Simulation summary

rev-vdW-DF2 run on YNi2Cu4, (101) film, about 8 Å thick (on the ordered crystal's own axes), with Ag for the outermost Cu finished: work function = 4.82 eV
GGA-PBEsol run on (100)-oriented AgPS surface in No. 62, 11.8 Å thin film finished: work function = 4.58 eV
DFT-LDA run on MnCoGe in P63/mmc, (10-10) surface, 10.4 Å film finished: work function = 4.88 eV
HSE run on (101)-oriented TaIr surface in No. 141, 10.6 Å thin film finished: work function = 4.86 eV